Calculated properties

Zn2P2Se6 (R-3) was studied in HSE06+D3, where its calculated min. direct gap equals 2.63 eV, its ρ_calc equals 5.13 g/cm³ and its decomposition energy ΔEd (compound minus competing phases) equals -33 meV/atom.
Within our DFT code (PBEsol), SiC: 4H-SiC with 3 C added and 1 Si removed, structure 1ddd65 is found to have an E − E_initial of -4.62 eV.
Within r²SCAN+rVV10, Au3In (Pmmn) is found to have a calculated band gap of 0.00 eV.
A (0001) slab of MgPbPd2Tl2 (R3m) was studied in RPBE (remark: relaxed again to a volume 8% larger than its try's), where its energy of hydrogen adsorption with the revised Perdew–Burke–Ernzerhof (RPBE) functional equals 0.23 eV, its energy of adsorption of CO (GGA-RPBE) equals -0.41 eV and its H adsorption energy minus CO adsorption energy (RPBE) equals 0.64 eV.
Within HSE (33% exact exchange) defect and phase energies in mass action, ZnTe, doped with 10^19.42 cm⁻³ P, grown at 1000 °C with anion share 0.45 is found to have a supersaturation (μ − μ_sat) of 0.0364 eV.
Ge, doped with 10^19.8 cm⁻³ Ga, grown at 850 °C was studied in VASP (PBEsol), where its log10 of the hole concentration in cm⁻³ equals 19.80.
The (150) surface of WAlB (Cmcm) was studied in r²SCAN, where its E_surf equals 2.20 J m⁻².
Within r²SCAN, Cu3SrZn2 (P6/mmm) is found to have an enthalpy of formation of -0.15 eV atom⁻¹.
HfO2: the (−111) surface of monoclinic HfO2 with 2 F and 1 H added, structure eb3c7d was studied in our DFT code (PBEsol), where its E − E_initial equals -1.44 eV.
A (110) slab of AcRhSi (P213) was studied in RPBE (remark: on (110), nearest to Rh and Si), where its Ea(N2(g) dissociative adsorption, RPBE) equals 0.97 eV, its dissociation barrier of adsorbed N2 (RPBE) equals 1.35 eV, its RPBE transition-state energy for N2 dissociation equals 0.97 eV and its RPBE energy of N2 fragments coadsorbed on neighboring sites equals -0.16 eV.
diffused junction in Ge (N_Ga = 1×10²⁰ cm⁻³ in a 30 nm starting layer, substrate N_As = 1.5×10¹⁷ cm⁻³, T_anneal = 750 °C, t_anneal = 4 s) was studied in VASP (PBE), where its active surface doping concentration equals 9.99 10¹⁹ cm⁻³.
Within r²SCAN+rVV10, H8Se5Y6 (R3m) is found to have a total magnetic moment per atom of 0.00 μB per atom.